{"compound": "NiO2", "space_group": "C2/m", "method": "r2SCAN+U+rVV10, without spin-orbit coupling, over all directions", "mean electron mass [electron masses]": 1.26}
{"compound": "SrCdO2", "space_group": "P3m1", "method": "HSE06 with spin-orbit coupling where it matters, over all directions", "mean electron mass [electron masses]": 0.34}
{"compound": "GeS", "space_group": "P21/m", "system": "carriers: electrons", "method": "HSE06 with spin-orbit coupling where it matters, over all directions", "mean electron mass [electron masses]": 0.18}
{"compound": "beta-PbF2", "method": "r2SCAN, without spin-orbit coupling, over all directions", "mean electron mass [electron masses]": 0.75}
{"compound": "PtZr2Se6", "space_group": "P-31m", "method": "r2SCAN+rVV10, without spin-orbit coupling, over all directions", "mean electron mass [electron masses]": 1.07}
{"compound": "Ba2SnO2S2", "space_group": "I4/mmm", "method": "r2SCAN+rVV10, without spin-orbit coupling, over all directions", "mean electron mass [electron masses]": 0.28}
{"compound": "NaLiTe", "space_group": "P4/nmm", "method": "DFT (r2SCAN)", "mean electron mass [electron masses]": 0.44}
{"compound": "TaSbO5", "space_group": "Cc", "method": "r2SCAN, without spin-orbit coupling, over all directions", "mean electron mass [electron masses]": 0.71}
{"compound": "Ag2ZnSnS4", "space_group": "I-42m", "method": "HSE06 with spin-orbit coupling where it matters, over all directions", "mean electron mass [electron masses]": 0.20}
{"compound": "InSiPS", "space_group": "R3m", "method": "HSE06 with spin-orbit coupling where it matters, over all directions", "mean electron mass [electron masses]": 0.37}
{"compound": "chalcopyrite ZnGeP2", "space_group": "I-42d", "method": "r2SCAN, without spin-orbit coupling", "mean electron mass [electron masses]": 0.41}
{"compound": "HfSn2S4", "space_group": "Pbam", "system": "carriers: electrons", "method": "HSE06 with spin-orbit coupling where it matters, over all directions", "mean electron mass [electron masses]": 0.69}
{"compound": "Ca2As2O7", "space_group": "Imma", "method": "r2SCAN, without spin-orbit coupling, over all directions", "mean electron mass [electron masses]": 0.35}
{"compound": "Ca2InGa2GeSi2O12F", "space_group": "P21/m", "method": "r2SCAN, without spin-orbit coupling, over all directions", "mean electron mass [electron masses]": 0.44}
{"compound": "SnICl", "space_group": "Pnma", "method": "r2SCAN, without spin-orbit coupling, over all directions", "mean electron mass [electron masses]": 0.66}
{"compound": "GeSb2O5", "space_group": "Cmc21", "method": "r2SCAN, without spin-orbit coupling, over all directions", "mean electron mass [electron masses]": 0.83}
{"compound": "ZnSnF6", "space_group": "R-3", "method": "HSE06 with spin-orbit coupling where it matters", "mean electron mass [electron masses]": 0.55}
{"compound": "YZnAsO", "space_group": "R-3m", "method": "HSE06 with spin-orbit coupling where it matters, over all directions", "mean electron mass [electron masses]": 0.39}
{"compound": "ZnSnO2", "space_group": "Cmc21", "method": "HSE06 with spin-orbit coupling where it matters, over all directions", "mean electron mass [electron masses]": 0.47}
{"compound": "GeSe", "space_group": "P3m1", "method": "HSE06 with spin-orbit coupling where it matters, over all directions", "mean electron mass [electron masses]": 0.28}
{"compound": "LiCdInP2", "space_group": "P-4m2", "method": "HSE06 with spin-orbit coupling where it matters", "mean electron mass [electron masses]": 0.10}
{"compound": "NH4GeBO4", "space_group": "Pna21", "method": "r2SCAN, without spin-orbit coupling, over all directions", "mean electron mass [electron masses]": 0.51}
{"compound": "LiInSeS", "space_group": "P3m1", "system": "carriers: electrons", "method": "HSE06 with spin-orbit coupling where it matters, over all directions", "mean electron mass [electron masses]": 0.40}
{"compound": "Bi2NiMnO6", "space_group": "C2/c", "method": "r2SCAN+U, without spin-orbit coupling, over all directions", "mean electron mass [electron masses]": 0.65}
{"compound": "ThZrSe6", "space_group": "Pm", "system": "carriers: electrons", "method": "HSE06 with spin-orbit coupling where it matters, over all directions", "mean electron mass [electron masses]": 0.41}
{"compound": "Ca2TiS4", "space_group": "Pbam", "system": "carriers: electrons", "method": "HSE06 with spin-orbit coupling where it matters, over all directions", "mean electron mass [electron masses]": 0.96}
{"compound": "CsSm5Te8", "space_group": "C2/m", "method": "HSE06 with spin-orbit coupling where it matters, over all directions", "remark": "without spin-orbit coupling", "mean electron mass [electron masses]": 0.49}
{"compound": "chalcopyrite BeGeP2", "method": "HSE06 with spin-orbit coupling where it matters, over all directions", "mean electron mass [electron masses]": 0.43}
{"compound": "GeSeS", "space_group": "Pmmn", "method": "HSE06 with spin-orbit coupling where it matters", "mean electron mass [electron masses]": 0.21}
{"compound": "MgSeO4", "space_group": "Imma", "method": "r2SCAN, without spin-orbit coupling, over all directions", "mean electron mass [electron masses]": 0.48}
{"compound": "Ag2HgGeS4", "space_group": "I-42m", "method": "r2SCAN, without spin-orbit coupling, over all directions", "mean electron mass [electron masses]": 0.13}
{"compound": "ScSnS3", "space_group": "R-3", "method": "r2SCAN, without spin-orbit coupling, over all directions", "mean electron mass [electron masses]": 0.74}